Simulation summary

| crystal | space group | case | theory | remark | result |
|---|---|---|---|---|---|
| m-hafnium oxide | - | N–N defect pair (N_O–N_O), on O bonded to 3 Hf at 2.08 Å on average and O bonded to 3 Hf at 2.08 Å on average, magnetization 1 μB per cell at charge +1 and 0 μB per cell at charge 0 | HSE06 | it has rearranged away from the named sites; one charge is never the lowest (negative U); such values missed their lab check | reorganization energy in charge state +1, from the optimized geometry of charge state 0 1.56 eV; Huang–Rhys factor S for relaxation in charge state +1 from the geometry of charge state 0 63; effective vibrational energy ħΩ of the charge +1 state along the +1/0 configuration coordinate 21 meV; reorganization energy in charge state 0, from the optimized geometry of charge state +1 1.19 eV; Huang–Rhys factor S for relaxation in charge state 0 from the geometry of charge state +1 42; effective vibrational energy ħΩ of the charge 0 state along the +1/0 configuration coordinate 23 meV |
| glassy TiSi2O6 | - | one CO2 molecule | transition-state theory on r2SCAN+rVV10 | not checked against measurements; a learned potential made the glass; may hold only below about 10^3 Pa; for the intact gas, which may also react with the glass; uncertain by an order of magnitude or more; a real film may be far more permeable; in some cells counted from a lower form of the glass | lg P at 25 °C (permeability P in mol/(m·s·Pa), dilute permeant, median over 5 cells) -30.7 |
| the reaction RhCl(PF3)2* → Rh(PF3)2* + Cl* on Rh(111) precovered with 15.9 Zn per nm² | - | 1.57 nm² cell | harmonic transition-state theory on RPBE//rev-vdW-DF2 | it may split as it lands; may be too fast, as any rise to the separated fragments isn't counted | log10 of the forward rate coefficient in s⁻¹ at 200 °C 12.0; log10 of the forward rate coefficient in s⁻¹ at 300 °C 12.1; log10 of the forward rate coefficient in s⁻¹ at 400 °C 12.2 |
| bixbyite indium oxide | - | Mo–Ga defect pair (Mo_In–Ga_In), charge +1, spin 1, on the In site with 6 O at a mean 2.18 Å and the In site with 6 O at a mean 2.19 Å, about C1 symmetry, nucleus: In with 6 O at 2.11 to 2.28 Å, 3.38 Å from the atom with the most spin | r2SCAN on HSE06 geometries | the isotropic part lacks core polarization | Fermi contact hyperfine parameter a of ¹¹⁵In 88.4 MHz; axial hyperfine parameter b for indium-115 (with A∥ = a + 2b) 1.08 MHz |
| Cd substituting for Al at the Σ7 (321)[-111] symmetric tilt grain boundary in fcc Al | - | one Cd atom per 0.30 nm² of boundary, pulled along its normal at 0 K with the lateral lattice held, 52-site bicrystal 4.9 Å across at its narrowest with boundaries 14 Å apart, strain counted from the clean bicrystal's length, tension positive | RPBE | - | normal stress σ at a strain of 0% -1.0 GPa; normal stress σ at a strain of 3% 1.9 GPa; normal stress σ at a strain of 6% 3.8 GPa; normal stress σ at a strain of 9% 5.0 GPa; normal stress σ at a strain of 12% 5.0 GPa; normal stress σ at a strain of 15% 5.9 GPa |
| N vacancy with added OH near the interface of Si3N4 on the polar faces of GaN | - | depth 1.4 Å in the GaN, Ga-polar (0001) face against Si3N4, interface 1 | HSE06 | one site in one model; the passivant doesn't stay bonded at the defect; includes a wider rearrangement of the stack; this method missed its lab check | Et − Ev (+2/0), GaN 1.89 eV |
| hydroxylated α-cristobalite SiO2(101) (single silanols, 4.9 OH/nm²) | - | band of the O-H stretch of weakly hydrogen-bonded OH bonded to Si (the 3rd highest in wavenumber of 3 such; one mode per cell) at the reacting site after the step Hf-O-H* + ZrCl4 → Hf-O-ZrCl3* + HCl (earlier: HfCl4 binds at O-H and loses Cl as HCl, then H2O replaces the grafted group's Cl with OH, releasing HCl (three times)), in-plane cell area of 1.6 nm² | PBEsol | not checked against measurements; the product may have lower forms; rough, from few k-points | per-cell infrared absorption intensity summed over x and y in the surface plane 290 km/mol |
| silicon (100) surface in the 2×1 reconstruction with one fluorine atom bonded to each dimer atom | - | N atom (in C2H6N; bonded to 2 C, and to Si of the surface) of reacted ZrCp(NMe2)3 (split into C9H17FN2Zr (with F from the slab, on F) and C2H6N (on Si)), at a coverage of 0.85/nm² | r2SCAN+rVV10 | other products may be lower | shortest N–C bond length 1.45 Å; d_max(N–C) 1.46 Å; adsorbate–surface N–Si bond length 1.72 Å; height above the topmost non-hydrogen atom of the adsorbate-free surface 0.2 Å |
| amorphous InZnO_x (In/Zn = 1/1) | - | Zn atom (bonded to 4 O at 1.88 to 1.97 Å), undefected host, quenched structure no. 7 | r2SCAN | such values missed their lab check; a learned potential made the glass | C_Q(⁶⁷Zn) 21.5 MHz; quadrupolar asymmetry parameter ηQ 0.67 |
| alpha-alumina | R-3c | Si–Ca defect pair (Si_Al–Ca_Al), charge -2, C1 symmetry, atom: the defect's Si, with 3 O as neighbours | r2SCAN | - | largest principal self-force constant with all other atoms frozen 37.2 eV/Å²; intermediate principal value of the onsite force-constant tensor Φii (all other atoms clamped) 32.8 eV/Å²; on-site force constant along the softest direction (all other atoms fixed) 24.5 eV/Å² |
| I-covered Ru(10-10) at a coverage of 6.5 I atoms/nm², starting from the clean surface | - | reaction I(g) → I(surface), surface area of 0.92 nm² per cell | r2SCAN+rVV10 | this method missed its lab check; its electronic state is in doubt; r2SCAN+rVV10's magnetism here may be an artefact | mean ΔE_rxn from zero up to this coverage -3.55 eV |
| amorphous InZnO_x (In/Zn = 2/1) | - | O atom (bonded to 4 In at 2.05 to 2.34 Å), undefected host, quenched structure no. 8 | HSE06 on r2SCAN geometries | such values missed their lab check; a learned potential made the glass; the sign means little, as η is near 1 | electric quadrupole coupling constant C_Q of the O-17 nucleus -1.68 MHz |
| monoclinic HfO2(001) between Ti3AlC(001) electrodes | - | O atom (bonded to 1 Si at 1.63 Å, 1 Hf at 2.04 Å and 1 Ti at 2.07 Å; bonded to the added Si; 2.0 Å into the monoclinic HfO2(001) from the electrode's outer plane) at Si on Hf's site (2.9 Å into the monoclinic HfO2(001) from the electrode's outer plane) in a stack | PBEsol ΔSCF on r2SCAN geometries | atoms' shifts narrowly missed their lab check; one small model of the interface; the stack's own moments are left out; the shift's zero is unsure by a few tenths of an eV | O 1s BE shift (zero at the mean line of defect-free monoclinic HfO2(001), 3–5.5 Å from the metal) 0.30 eV; initial-state O 1s binding-energy shift with respect to the mean peak position 3–5.5 Å from the metal in monoclinic HfO2(001) without the defect 0.18 eV; final-state (screening) component of the O 1s binding-energy shift with respect to the mean peak position 3–5.5 Å from the metal in monoclinic HfO2(001) without the defect 0.12 eV |
| Mo monomer on Cu(111) with a quarter of the first-layer atoms replaced by Ti | - | - | transition-state theory on RPBE with r2SCAN+rVV10's prefactor | not checked against measurements; the added element's arrangement is assumed; the prefactor is assumed, and may be tenfold off | atomic exchange rate per path, adatom with surface atom, at 25 °C 4.6 s⁻¹; atomic exchange rate per path, adatom with surface atom, at 100 °C 1200 s⁻¹; atomic exchange rate per path, adatom with surface atom, at 250 °C 730000 s⁻¹; atomic exchange rate per path, adatom with surface atom, at 400 °C 2.5e+07 s⁻¹ |
| Bi at the Σ3 (112)[1-10] symmetric tilt grain boundary in bcc Mo | - | substituting on the most compressed Mo site, one solute atom per 0.73 nm² | r2SCAN | this method missed its lab check | E_seg vs. substitutional solute in bulk Mo (E_seg < 0: segregation favored) -0.09 eV |
| antipolar Pbca Hf0.5Zr0.5O2 (100) slab in vacuum (6 cation layers) | - | indexed using lattice parameters 10.0, 5.2 and 5.1 Å, alternating planes of hafnium and zirconium, uptake of 1 HF per 27 Å² cell on each face | HSE06 on r2SCAN+rVV10 geometries | not checked against measurements; the bare film is only metastable | ΔE per adsorbed HF with respect to the clean film (negative when adsorption is favored) -2.223 eV |
| hexagonal lanthanum oxide | P-3m1 | Co on the La site (Co_La), spin state with total moment 3 μB for defect charge -1 and 2 μB for defect charge -2, metastable form of the defect at charge -1 | DD-r2SCAN | it has rearranged away from the named sites; one vibration describes it poorly; from an extrapolated curve; such values missed their lab check | Huang–Rhys factor S for relaxation in charge state -2 from the geometry of charge state -1 84 |
| C dangling bond (backed by three C, a C on a Si site of the top layer) with added SH near the interface of SiO2 on the polar faces of 4H-SiC (model 4) | - | 1.1 Å from the SiO2/4H-SiC(0001) Si-face interface (interface 1), on the 4H-SiC side | HISS | one site in one model; the site was built around H, so may be tight; a lower structure may be missing; the passivant also bonds to other atoms; its rebonding leaves an atom further out short of a bond; its depth differs with its charge; not checked against measurements | binding energy (positive if bound) relative to a free SH radical (Fermi level at the VBM of 4H-SiC) 0.46 eV |
| wurtzite-type ZnO with lithium substituted on 8.33% and aluminum on 8.33% of the cation sites | - | zero external stress, single Zn40Li4Al4O48 SQS cell, concerted ferroelectric switching via layered hexagonal geometry | r2SCAN+rVV10 | - | mean anion displacement relative to the cations 1.212 Å; effective anion charge averaged over the switching path -2.01 e |
| clean GaSb (110) | - | reaction Si2H6(g) → SiH3* + SiH3* (dissociative adsorption; SiH3 goes to the Sb atom and SiH3 to the Ga atom) at two bonded surface atoms (bare Ga and bare Sb), A = 1.58 nm² per surface cell | ωB97M-V//r2SCAN+rVV10 | not checked against measurements | adsorption energy before reaction (negative if bound) -0.66 eV; reaction energy relative to the separated reactants -0.99 eV |
| amorphous In-Ga-Zn oxide (In:Ga:Zn = 10:1:1) | - | O atom (bonded to 3 In and 1 Zn; 3.13 Å from the defect) at an O vacancy (charge +2; the missing O was bonded to 4 In; nearest metals In at 2.0 Å, In at 2.2 Å, In at 2.3 Å, In at 2.3 Å and Ga at 3.4 Å) | r2SCAN | not checked against measurements; a learned potential made the glass; without the cell's charged background, about 0.2 eV higher per unit of positive charge; with the core hole its sign may differ | initial-state chemical shift of the O 1s binding energy from its mean in the defect-free film -0.41 eV; initial-state ΔBE(O 1s) vs. the same atom without the defect -0.40 eV |
| zircon-type ZrSiO4 | - | Zr monovacancy (V_Zr), spin state with total moment 0 μB for defect charge 0 and 1 μB for defect charge -1, metastable form of the defect at charge -1 | HSE06 + one-dimensional multiphonon theory | a lower electronic state was found; one charge is never the lowest (negative U); the carrier changes its orbital on the way; from an extrapolated curve; near or past the s-wave limit, so it only shows fast capture; such values missed their lab check badly, and real capture can be far faster | direct MPE electron capture cross section at room temperature (initial charge 0) 1.2e-14 cm²; direct MPE electron capture cross section at 150 K (initial charge 0) 1.8e-14 cm²; direct MPE electron capture cross section at 450 K (initial charge 0) 8.6e-15 cm²; electron trapping coefficient at room temperature via direct multiphonon emission, trap charge state 0 prior to capture 6.6e-08 cm³/s; apparent activation energy for thermally activated electron capture, from σn(T) near 300 K, capture at charge 0 -0.02 eV |
| amorphous InGaZnO_x (In/Ga/Zn molar ratio 1/3/6) | - | Zn atom (with a share of the trapped electrons; neighbours O at 1.92, 1.92 and 2.33 Å; nearest metal Zn at 2.45 Å; 4.58 Å from the defect) at interstitial H (charge -1; as a hydroxyl; nearest metals Zn at 2.4 Å, Ga at 2.4 Å, Zn at 2.5 Å, Zn at 2.6 Å and Ga at 2.6 Å) | r2SCAN | not checked against measurements; a learned potential made the glass; metals trap two of the electrons, and in HSE06 such forms are almost never as stable as charge +1; includes a lasting rearrangement of the glass; without the cell's charged background, about 0.2 eV higher per unit of positive charge; with the core hole its sign may differ | initial-state chemical shift of the Zn 1s binding energy from its mean in the defect-free film 0.75 eV; initial-state ΔBE(Zn 1s) vs. the same atom without the defect 0.75 eV |
| 4H-silicon carbide | P6_3mc | Mg–B defect pair (Mg_Si–B_C), ground-state structure at each charge state q | DD-r2SCAN | its two charges lie on unlike sites or axes; not checked against measurements | E(1-/2-) - E_VBM 1.99 eV; ∂(ε(-1/-2) − E_VBM)/∂P 6 meV/GPa; pressure coefficient of the (-1/-2) transition level relative to the conduction band, as depth below the CBM -3 meV/GPa |
| W on Si's site near the interface of SiO2 on Si3N4 | - | 1.2 Å into the amorphous SiO2 from interface 2, at a site bonded to 1 N + 3 O, Fermi level at the VBM of amorphous Si3N4, against bcc W and Si | HISS | one site in one model; a hybrid's energy for a metal is a doubtful reference; not checked against measurements | E^f (q = +2) 2.69 eV; E^f (q = +1) 2.45 eV; E^f (q = 0) 4.50 eV |
| O vacancy with added N near the interface of monoclinic HfO2(001) on amorphous SiO2 | - | d = 1.5 Å from interface 1 into m-HfO2 | r2SCAN | one site in one model; one charge is only metastable; the defect moves or rebonds away from this site; includes a wider rearrangement of the stack; the same calculation in HSE06 missed its lab check | thermodynamic transition level ε(+5/+3) referenced to the valence band maximum of monoclinic HfO2 -0.31 eV; thermodynamic transition level ε(+4/+3) referenced to the valence band maximum of monoclinic HfO2 -0.44 eV |
| In_5 cluster on monolayer MoTe2 | - | no chemical reaction with the support | rev-vdW-DF2 | the same calculation in r2SCAN+rVV10 missed its lab check | ΔE(upright or heaped − flat-lying) 0.09 eV |
| β-Si3N4(0001) functionalized with NH2 at 6.0/nm² and NH at 6.0/nm² | - | band of the bend of CH bonded to two C and Ru (mixed with the C-C stretch of CH bonded to two C and Ru; the 3rd highest in wavenumber of 4 such; 2 modes per cell) at the reacting site after the step N-H* + RuCp2 → N-Ru(C5H5)* + CpH, in-plane cell area of 1.5 nm² | HSE06-D3(BJ) | not checked against measurements; the product may have lower forms | per-cell infrared absorption intensity for light polarized normal to the surface 9.1 km/mol |
| amorphous InGaZnO_x (In/Ga/Zn molar ratio 3/1/1) | - | O atom (neighbours In at 2.10 Å (which has 6 O), Zn at 2.11 Å (4 O), In at 2.12 Å (5 O), In at 2.23 Å (6 O)), defect-free quenched configuration #8, spectral broadening 1 eV, measured ZnO peak used as the energy calibration standard | LAK with a full core hole on r2SCAN geometries | not checked against measurements; a learned potential made the glass | O K-edge XANES peak height (absolute cross section, peak 1 of 3) 1.16 Mb; oxygen K-edge photoabsorption cross section at peak 2 of 3 0.76 Mb; oxygen K-edge X-ray absorption cross section at peak 3 of 3 0.81 Mb |
| Zn on Si's site near the interface of amorphous SiO2 on amorphous InGaZnO4 | - | 0.5 Å into the amorphous SiO2 from interface 2, at a site bonded to 4 O | HSE06 | one site in one model; includes a wider rearrangement of the stack; involves a charge at which the stack's own anions bond to each other; not converged with the cell's size; this method missed its lab check | E(0/-1) − EV, with EV of amorphous InGaZnO4 1.11 eV; CTL (0/-1) depth below the a-InGaZnO4 CBM 1.52 eV; E(0/-1) − EV, with EV of amorphous SiO2 2.23 eV; CTL (0/-1) depth below the a-SiO2 CBM 5.24 eV |
| bare RuAl(110) | - | ordered monolayer of the phosphonic acid C4H11O3P (R-PO(OH)2 → RPO3* + H2, R = butyl), 3.99 molecules per nm², 1 per cell | optB88-vdW on rev-vdW-DF2 geometries | not checked against measurements; r2SCAN+rVV10's magnetism here may be an artefact | SAM formation energy per molecule vs the unfunctionalized surface and gas-phase precursor (negative if exothermic) -2.37 eV |
| diffusion of Cu along the Σ11 (113)[1-10] symmetric tilt GB in fcc Ir | - | - | PBEsol | the same calculation in r2SCAN missed its lab check | diffusion activation energy along [1-10], including any defect formation 2.98 eV; diffusion activation energy along [33-2], including any defect formation 4.06 eV; activation energy in the easiest direction minus the bulk value -1.38 eV; activation energy in the easiest direction minus the bulk value, plus the segregation energy -1.61 eV |